DFT results

At the LAK on r2SCAN geometries level, an In atom (bonded to 6 O at 2.05 to 2.45 Å) in amorphous phase of In-Ga-Zn-O with 1:3:2 cation stoichiometry (undefected host, quenched structure no. 8) (remark: such values missed their lab check, which had only other elements; a learned potential made the glass) shows a quadrupole coupling C_Q of ¹¹⁵In of 252 MHz.
According to r2SCAN with half a core hole, an O atom (neighbours Zn at 1.97 Å (which has 4 O), Zn at 1.98 Å (4 O), Zn at 2.00 Å (4 O), Zn at 2.02 Å (4 O)) in amorphous indium zinc oxide with an atomic In:Zn ratio of 1:2 (quenched structure 1, no defects, broadening of 1 eV, energy axis shifted so the ZnO peak matches experiment) (remark: such values missed their lab check; a learned potential made the glass) has an onset of the O K-edge absorption (where the cross-section reaches 0.25 Mb) of 532.10 eV, a centroid of the O K-edge absorption (over 528 to 548 eV) of 538.48 eV and a peak energy of the O K-edge absorption (the only peak) of 536.9 eV.
At the HSE06 ΔSCF on r2SCAN+rVV10 geometries level, a surface Si atom (bonded to 3 N, and to S of the adsorbate; 1.7 Å below the adsorbate-free surface's top heavy atom) beside the adsorbed product of the step NH2* + H2S → SH* + NH3 on β-Si3N4 (10-10) facet functionalized with NH2 at 4.5/nm² and NH at 4.5/nm² (θ = 0.76 nm⁻²) (remark: its lab check passed, but had no case like this; the product may have lower forms) shows a core-level Si 2p3/2 binding energy (from the vacuum level of the adsorbate-free surface, calibrated to one measured line) of 105.84 eV and a core-level Si 2p3/2 binding-energy shift (relative to the substrate's own line) of 0.24 eV.
According to PBEsol on HSE06 geometries, a carbon–gallium defect pair (C(O)–Ga(Al)) in alpha-Al2O3 (space group R-3c) (charge 0, spin 1, about C1 symmetry, nucleus: C with 1 Ga at 1.90 Å and 3 Al at 1.94 to 2.13 Å, part of the defect and with the most spin) has an isotropic ¹³C hyperfine coupling a of 30.8 MHz, an axial ¹³C hyperfine coupling b (A∥ = a + 2b) of -32.1 MHz and a net spin on the atom (in its Voronoi cell) of 1.337 electrons.
According to HISS, silver substituting for silicon in α-quartz SiO2 (total magnetic moment 1 μB for q = 0 and 0 μB for q = -1) (remark: a lower electronic state was found; one vibration describes it poorly; such barriers missed their lab check, and real ones can be far lower) has a Marcus capture barrier (hole capture at charge -1) of 0.16 eV.
At the PBEsol on r2SCAN+rVV10 geometries level, a free-standing (001) film of 6 cation layers cut from tetragonal (P42/nmc) Hf0.5Zr0.5O2 (indexed on a 3.6 × 3.6 × 5.2 Å cell, Hf and Zr in alternate planes, with 1 NH3 taken up on each face per 26 Å² cell) (remark: not checked against measurements; the film left that phase as it relaxed, and what it became depends on the search; the bare film is only metastable) shows an energy change from the bare film (per NH3 taken up, negative if favorable) of -1.527 eV.
At the ωB97M-V//r2SCAN+rVV10 level, the reaction N2H4(g) → NH2* + NH2* (dissociative adsorption; NH2 goes to the Al adatom and NH2 to the N rest atom) at an adatom and the nearest rest atom (bare Al and bare N) on clean AlN(000-1)-2×2 with Al adatoms (1.00 nm² cell) (remark: not checked against measurements) shows an adsorption energy before reaction (negative if bound) of -2.25 eV and a reaction energy (from the separated reactants to the product) of -3.35 eV.
At the LAK + Landauer transport level, the Ru-doped Σ3 (111)[1-10] coherent twin grain boundary of fcc Rh (sitting substitutionally on Rh positions, solute excess counted as 5.33 solute atoms per nm²) (remark: the same calculation in r2SCAN missed its lab check on pure metals' clean boundaries; the solute hardly binds there; the solute's site lies off the boundary plane; may not be converged) shows a specific resistance added to the clean boundary's of 0.0561 fΩ m², a specific resistance of 0.123 fΩ m², a mean electron reflection probability of 21.6 % and a Landauer conductance per area of 1.752 ×10¹⁵ S/m².
At the RPBE//rev-vdW-DF2 level, the splitting of adsorbed O2 into 2 adsorbed oxygen atoms on the iridium (211) surface bearing 1.6 acetylacetonate groups per square nanometer (1.82 nm² cell, acac: acetylacetonate) (remark: the layer has a lower arrangement that the search missed; the search may have missed a lower arrangement of the layer; no saddle was found on the path) shows an energy of the proposed path's top above the separately adsorbed products of 2.42 eV and an energy of the proposed path's top relative to the gas-phase reactant of -2.04 eV.
At the r2SCAN meta-GGA level, the (0001) surface of BeO (space group P63mc) (wurtzite structure, 21.9 Å slab, with a stepped cut in a cell of 5.39 × 5.39 Å at 60°, on one of the slab's two faces, for the Be atom 0.11 Å below the outermost atom) (remark: may depend on the slab's thickness) shows a Bader charge of 1.73 e and a shortest Be-O distance of 1.547 Å.
At the DFT (PBEsol) level, the band of the twist of CH2 bonded to C and Ga (mixed with the rock of CH3 bonded to C; the lower in wavenumber of 2 such; one mode per cell) at the reacting site after the step O-H* + GaEt3 → O-GaEt2* + C2H6 on hydroxylated monoclinic HfO2(-111), with 2.3 terminal OH and 2.3 bridging OH per nm² (1.3 nm² cell) (remark: such values missed their lab check in r2SCAN+rVV10; the product may have lower forms) shows a harmonic wavenumber of 1162 cm-1.
At the r2SCAN meta-GGA level, an O atom (bonded to 1 Ga and 2 Zn; 2.66 Å from the defect) at interstitial H (charge +1; as a hydroxyl; nearest metals Zn at 2.5 Å, Ga at 2.5 Å, Zn at 2.6 Å, Zn at 2.9 Å and Zn at 3.1 Å) in amorphous gallium zinc oxide with an atomic Ga:Zn ratio of 1:2 (remark: not checked against measurements; a learned potential made the glass; without the cell's charged background, about 0.2 eV higher per unit of positive charge; with the core hole its sign may differ) shows an initial-state O 1s binding-energy shift (relative to its element's mean in the defect-free film) of -0.54 eV and an initial-state O 1s binding-energy shift (relative to the same atom without the defect) of 0.23 eV.
According to BEEF-vdW on rescaled rev-vdW-DF2 geometries, C out-diffusion at the Si-terminated MnP-type RhSi(011) surface (cell axes with b < a < c, 1.3 C/nm², from the most stable site within the top 2.15 Å out to the most stable site on the surface) (remark: not checked against measurements; a lower route may have been missed) has an overall barrier (without zero-point energy) of 0.53 eV.
At the r2SCAN+rVV10 level, a single W adatom at an A step (with a square microfacet) of Mg(0001) (remark: this method missed its lab check on metal adatoms; the adatom is metastable, as it's lower once it enters or rearranges the surface) shows an adsorption energy at the step's foot, from the free atom (negative if bound) of -3.471 eV.
According to transition-state theory on rev-vdW-DF2//r2SCAN+rVV10, the reaction CoCp(CO)2 → Co(C5H5)(CO)* + CO* (dissociative adsorption) on Nb(110) surface, no adsorbates or surface termination groups (lateral cell area of 1.23 nm²) (remark: r2SCAN+rVV10 missed its lab check on barriers; a higher saddle may lie on the way) has a log10 of the rate constant of crossing the barrier in s⁻¹ (from the adsorbed state, 100 °C) of 5.8, a log10 of the rate constant of crossing the barrier in s⁻¹ (from the adsorbed state, 200 °C) of 7.4, a log10 of the rate constant of crossing the barrier in s⁻¹ (from the adsorbed state, 300 °C) of 8.4 and a log10 of the rate constant of crossing the barrier in s⁻¹ (from the adsorbed state, 400 °C) of 9.1.
According to r2SCAN+rVV10+SOC, a vacancy of Pt beside an adatom of H in free-standing monolayer 1T-PtSe2 (remark: depends on the cell's size; the same atoms are lower as another defect; such values missed their lab check) has a transition level above valence band (0/-1) of 1.07 eV, a transition level below conduction band (0/-1) of 0.32 eV and a transition level relative to the vacuum level (0/-1) of -4.68 eV.
According to r2SCAN ΔSCF, a Ga atom (with a share of the trapped electrons; neighbours O at 1.85, 1.90 and 1.93 Å; nearest metal Ga at 2.44 Å; 1.69 Å from the defect) at an O vacancy (charge 0; the missing O was bonded to 1 In and 2 Ga; nearest metals Ga at 1.7 Å, Ga at 1.8 Å, In at 2.6 Å, In at 3.2 Å and Zn at 3.5 Å) in amorphous phase of In-Ga-Zn-O with 2:3:1 cation stoichiometry (remark: not checked against measurements; a learned potential made the glass) has a core-level Ga 2p binding-energy shift (relative to its element's mean in the defect-free film) of -0.11 eV.
At the RPBE//rev-vdW-DF2 level, the dissociation of adsorbed (CH3)2NNH2 into adsorbed N(CH3)2 and adsorbed NH2 on Ru(0001) bearing 2.5 acetylacetonate ligands per nm² (1.59 nm² cell, acac: acetylacetonate) (remark: the clean surface's cell may differ in width) shows an energy of the transition state less that on the clean surface, both relative to the gas of 0.66 eV.
According to PBEsol on r2SCAN geometries, substitutional bismuth on an titanium site in a-TiN (mean of the per-site values) (remark: not checked against measurements; a learned potential made the glass; only 2 sites gave a value; sites were chosen for an easy hop of the host's atom) has a barrier to hop into a neighbouring Ti vacancy of 0.26 eV.
At the HSE06 hybrid DFT level, titanium substituting for magnesium in rocksalt MgO (total magnetic moment 0 μB for q = +2 and 1 μB for q = +1) shows a mass-weighted displacement ΔQ between the charge states (+2/+1) of 1.14 amu^½ Å and a largest displacement of an atom between the charge states (+2/+1) of 0.12 Å.
At the B3LYP-D4/C-PCM with no outer waters level, the neutral complex [Sc(C3H2O4)(OH)(H2O)4] in water (pentagonal bipyramidal, singlet, ligand bound by 2 carboxyl O; ligand, in any protonation state: malonate) shows a highest harmonic wavenumber of 3837 cm-1.
At the harmonic transition-state theory on rev-vdW-DF2 level, the reaction N2H4* → NH2NH* + H* on Mo(321) precovered with 10.8 F per nm² (1.11 nm² cell) (remark: this method missed its lab check on clean surfaces' barriers; any barrier to entering the layer is left out) shows a log10 of the reaction probability per collision from the gas (300 °C, if the layer doesn't block it) of -0.1.
According to HSE06 hybrid DFT, a C atom (bonded to 3 C at 1.51 to 1.53 Å; 0.5 Å from the defect's centre; 5.7 Å into the 4H-SiC from the interface) at a Si vacancy (charge +2; 5.3 Å into the 4H-SiC from the interface) in a stack of SiO2 on 4H-SiC(11-20) (remark: one small model of the interface; atoms move off their sites) has an intrinsic-atomic-orbital (IAO) charge of C (ground state) of 0.17 e.
At the RPBE at r2SCAN's lattice level, a germanium–hydrogen defect pair (Ge(Y)–H(i)) in C-type Y2O3 (charge state +2, C1 symmetry) shows a bond length H-O (at the defect) of 0.995 Å and a distance H···O (to the nearest acceptor that the defect's H faces) of 1.768 Å.